{"formula": "a-Al2O3 on monolayer MoS2", "case": "O atom (bonded to 2 Al at 1.70 to 1.71 Å with an angle of 111°; 0.0 Å from the defect's centre; 1.6 Å into the amorphous Al2O3 from the interface) at an O dangling bond (backed by two Al) (charge -1; 1.6 Å into the amorphous Al2O3 from the interface) in a stack", "xc": "HSE06 on HSE06+D3(BJ) geometries", "remark": "one small model of the interface", "oxygen partial atomic charge (IAO scheme, ground state) [e]": -0.97}
{"formula": "amorphous In-Ga oxide (In:Ga = 3:1)", "case": "O atom (of those within 4 Å) whose 1s level changes most at an O vacancy holding one H (charge -1; with two electrons trapped on metals)", "xc": "LAK ΔSCF on r2SCAN geometries", "remark": "not checked against measurements; a learned potential made the glass; most sites may ionize in a larger cell; some sites aren't minima in HSE06; some sites include a lasting rearrangement of the glass; most sites are probably less stable than at charge +1", "1σ scatter in ΔEB(O 1s) over 18 sites [eV]": 0.44}
{"formula": "monoclinic-phase HfO2(-111) without adsorbates", "case": "one impact of a neutral 50 eV Ne atom, incident along the normal, aimed at a point 0.1 Å from the highest Hf atom, on a line that passes 1.69 Å from O at the top and 0.10 Å from Hf 0.9 Å below the top, slab at 0 K", "xc": "r2SCAN molecular dynamics", "remark": "the pseudopotentials make the closest collision's repulsion too high; the total energy wasn't well conserved; one trajectory, not a mean", "largest recoil energy imparted to any one oxygen atom of the target [eV]": 2.05, "largest recoil energy imparted to any one hafnium atom of the target [eV]": 16.45}
{"formula": "post-reaction complex for the gas-phase ligand metathesis IrCl(CO)3 + AlI3 → IrI(CO)3 + AlClI2", "case": "singlet", "xc": "PW6B95-D3(BJ)//ωB97X-D3(BJ)", "remark": "not checked against measurements", "H_rel (298 K, separated reactants as zero) [kJ/mol]": -126.4}
{"formula": "fully strained Al0.25Ga0.75N epilayer on GaN(0001)", "case": "N atom (bonded to 4 Ga at 1.91 to 1.97 Å; 2.4 Å from the defect's centre; 4.3 Å into the GaN from the interface at the Ga face (0001) of GaN) at interstitial H (charge -1; 2.9 Å into the GaN from the interface at the Ga face (0001) of GaN) in a stack", "xc": "HSE06", "remark": "one small model of the interface; the alloy is an ordered stand-in", "nitrogen partial atomic charge (IAO scheme, ground state) [e]": -0.87}
{"formula": "SrF2 (strontium difluoride)", "sg": "Fm-3m", "case": "fluorite-type structure, in tension along [100], other stresses relaxed", "xc": "r2SCAN", "remark": "past the first instability in r2SCAN", "bond length d of the most stretched F–F pair at a tensile strain of 47.5% [angstrom]": 4.269, "bond length d of the most stretched F–F pair at a tensile strain of 50% [angstrom]": 4.341, "bond length d of the most stretched F–F pair at a tensile strain of 52.5% [angstrom]": 4.414, "bond length d of the most stretched F–F pair at a tensile strain of 55% [angstrom]": 4.486, "bond length d of the most stretched F–F pair at a tensile strain of 57.5% [angstrom]": 4.559, "bond length d of the most stretched F–F pair at a tensile strain of 60% [angstrom]": 4.631}
{"formula": "aqueous oxidation of the Si-H bond of Si-H at a corner of a ten-atom cage cut from silicon and capped with H, as on a (111) face (a cluster model of silicon) by H2O2 with HF", "case": "3 further explicit waters, etchant at 1 mol/L, its parts already together, one-step oxidation", "xc": "ωB97M-V/C-PCM//B3LYP-D4", "remark": "this method missed its lab check", "Gibbs free energy of the reactant complex relative to the separated reactants at 25 °C [kJ/mol]": 29.8, "Gibbs free energy of activation relative to the separated reactants at 25 °C (Si–O and H–O forming, Si–H and O–O breaking, 4 H transferred) [kJ/mol]": 150.2, "Gibbs free energy change from the separated reactants to the product complex at 25 °C [kJ/mol]": -381.3}
{"formula": "corundum (aluminium oxide)", "case": "complex formed by a C substitutional on Al and a vacancy on the O sublattice (CAl–VO), net spin 0 μB at charge +3 and 1 μB at charge +2, in a metastable form at charge +3", "xc": "DD-r2SCAN + one-dimensional multiphonon theory with HSE06 coupling", "remark": "one charge is never the lowest (negative U); the carrier changes its orbital on the way; from an extrapolated curve; other routes probably dominate; such values missed their lab check badly, and real capture can be far faster", "direct multiphonon-emission cross section for conduction-band electron capture at 300 K, q = +3 [cm²]": 4.2e-22}